{"compound": "baddeleyite (ZrO₂)", "system": "Co_Zr defect, charge 0, spin 5/2, about C1 symmetry, nucleus: Zr with 7 O at 2.05 to 2.26 Å, 3.8 Å from the atom with the most spin", "method": "PBEsol on HSE06 geometries", "remark": "hardly checked against measurements for such a metal; the isotropic part lacks core polarization", "axial hyperfine parameter b of ⁹¹Zr (defined by A∥ = a + 2b) [MHz]": -0.77}